Calculations on Nb2CuCS2 (P3m1) (at 2.5 GPa) with AM05 yield a computed band gap of 0.00 eV.

With r²SCAN, we obtain for Mg₂HgZnTe₄ (Pmm2) a hole mass (harmonic mean over directions) of 0.324 m_e.

With PET-OMat-S (machine-learned potential), we obtain for Ge₃Sn (P3̄m1) a formation energy of 0.04 eV/atom.

With HSE03, we obtain for TaPbP (P4/nmm) a density of states within about 0.2 eV of the Fermi level of 0.327 states/eV per atom.